According to GGA-PBEsol, tetragonal Al₅CuRu₅Nb in I-4m2 (remark: without LO-TO splitting) has a highest phonon wavenumber at q = 0 (without LO–TO splitting) of 358 1/cm.
At the SevenNet-l3i5 (machine-learned potential) level, Nb6NiCu in Pm-3 (remark: without LO-TO splitting) shows a highest phonon wavenumber at q = 0 (without LO–TO splitting) of 237 1/cm.
According to r²SCAN, cubic BiZr in P2₁3 (remark: without LO-TO splitting) has a highest phonon wavenumber at q = 0 (without LO–TO splitting) of 180 1/cm.
At the PET-OMat-S (machine-learned potential) level, orthorhombic Zn₁₀AuNi in Imm2 (remark: without LO-TO splitting) shows a highest phonon wavenumber at q = 0 (without LO–TO splitting) of 209 1/cm.
According to PET-OMat-S (machine-learned potential), tetragonal ReCaSb₂ in P4/nmm (remark: without LO-TO splitting) has a highest phonon wavenumber at q = 0 (without LO–TO splitting) of 206 1/cm.
According to SevenNet-0 (machine-learned potential), Fe8Mn3Pt2Ni3 in Amm2 (remark: doubtful: it relaxed to a cell whose proportions differ from the given one's by over 8%; without LO-TO splitting) has a highest phonon wavenumber at q = 0 (without LO–TO splitting) of 301 1/cm.
According to SevenNet-0 (machine-learned potential), tetragonal Al₄Ta₂Zr in I4/mmm (remark: without LO-TO splitting) has a highest phonon wavenumber at q = 0 (without LO–TO splitting) of 357 1/cm.
According to PET-OMat-S (machine-learned potential), rhombohedral MgK₂Rb₂P₂ in R-3m (remark: without LO-TO splitting) has a highest phonon wavenumber at q = 0 (without LO–TO splitting) of 458 1/cm.
According to PET-OMat-S (machine-learned potential), rhombohedral NiMo₂Ta in R-3m (remark: without LO-TO splitting) has a highest phonon wavenumber at q = 0 (without LO–TO splitting) of 226 1/cm.
At the GGA-PBEsol level, TaV3O8 in R-3 (remark: without LO-TO splitting) shows a highest phonon wavenumber at q = 0 (without LO–TO splitting) of 694 1/cm.
According to MACE-MPA-0 (machine-learned potential), trigonal Mo₂Al₃Nb₄ in P-3m1 (remark: without LO-TO splitting) has a highest phonon wavenumber at q = 0 (without LO–TO splitting) of 343 1/cm.
According to PET-OMat-S (machine-learned potential), monoclinic SnHf₃C₄ in Pm (remark: without LO-TO splitting) has a highest phonon wavenumber at q = 0 (without LO–TO splitting) of 1018 1/cm.
At the SevenNet-l3i5 (machine-learned potential) level, Cd3Mg3TeS3Se2 in Cm (remark: without LO-TO splitting) shows a highest phonon wavenumber at q = 0 (without LO–TO splitting) of 313 1/cm.
According to SevenNet-l3i5 (machine-learned potential), trigonal Zn₂Au₂LaCd in P-3m1 (remark: without LO-TO splitting) has a highest phonon wavenumber at q = 0 (without LO–TO splitting) of 147 1/cm.
At the GGA-PBEsol level, tetragonal AlCu₂BSe₄ in I-4 (remark: without LO-TO splitting) shows a highest phonon wavenumber at q = 0 (without LO–TO splitting) of 549 1/cm.
According to SevenNet-l3i5 (machine-learned potential), tetragonal PtFe₂Mo in I-4m2 (remark: without LO-TO splitting) has a highest phonon wavenumber at q = 0 (without LO–TO splitting) of 209 1/cm.